1. Cu6InO8 in Fm-3m: r2SCAN incompressibility 150 GPa
2. magnesium titanium nitride MgTiN2 in P2/c: r2SCAN incompressibility 198 GPa
3. Ba-Zn-Bi compound BaZnBi2 in I4/mmm: r²SCAN+rVV10 incompressibility 39 GPa
4. barium tantalum oxide BaTa8O14 in Pbam: r2SCAN incompressibility 205 GPa
5. Ca-Ag-Ga compound CaAg2Ga in Pnma: r2SCAN incompressibility 65 GPa
6. zinc hafnium oxide ZnHfO3 in R-3c: r2SCAN incompressibility 204 GPa
7. Sc4SbTe3 in P-3m1: r²SCAN+rVV10 incompressibility 71 GPa
8. lead lanthanum iodide Pb2La4I3 in P-3m1: r²SCAN+rVV10 incompressibility 28 GPa
9. Sr-Ni-Zn compound Sr3Ni4Zn4 in Immm: r2SCAN incompressibility 64 GPa
10. zirconium palladium germanide ZrPdGe in Pnma: r2SCAN incompressibility 161 GPa
11. ordered Mg3In0.5Ga1.5 in P21/m: r2SCAN incompressibility 49 GPa
12. L21 Co2HfAl: r2SCAN incompressibility 162 GPa